{"formula": "GaN(10-10), with one NH2 on each top Ga and one H on each top N, after replacing 6.1 NH2 per nm² by Cl", "case": "0.99 nm² cell", "xc": "r2SCAN+rVV10", "remark": "from a provisional projection", "average Cl–Ga ICOHP of added Cl bonded to 1 Ga [eV]": -7.10, "mean Cl-Ga bond order (ICOBI) for added Cl bonded to 1 Ga": 0.89}